Within PET-MAD-S 1.6 (machine-learned potential), In2Ga3N5 (R3m) (remark: without LO-TO splitting) is found to have a top zone-centre optical mode of 714 cm⁻¹.
Within r2SCAN+D3(BJ), C₈H₇BrO₂ (P1̄) (pressurized to 2 GPa) (remark: without LO-TO splitting) is found to have a top zone-centre optical mode of 3228 cm⁻¹.
Within PET-OMat-S (machine-learned potential), Hf₅Cd₃ (P4/mmm) (remark: without LO-TO splitting) is found to have a top zone-centre optical mode of 153 cm⁻¹.
Within PET-OMat-S (machine-learned potential), Ni₆Ag₂Sn₄BiSb (P1) (remark: without LO-TO splitting) is found to have a top zone-centre optical mode of 238 cm⁻¹.
B2Al5As4Bi3 (R3m) was studied in PET-OMat-S (machine-learned potential) (remark: without LO-TO splitting), where its top zone-centre optical mode equals 482 cm⁻¹.
Within PBEsol, Ba₂Au₄InSi₃ (P4̄m2) (remark: without LO-TO splitting) is found to have a top zone-centre optical mode of 293 cm⁻¹.
Within PET-OMat-S (machine-learned potential), Co₂In₃ (P3̄m1) (remark: without LO-TO splitting) is found to have a top zone-centre optical mode of 216 cm⁻¹.
Within HSE12, TiTa₂Al₂ (P4/mbm) (remark: without LO-TO splitting) is found to have a top zone-centre optical mode of 487 cm⁻¹.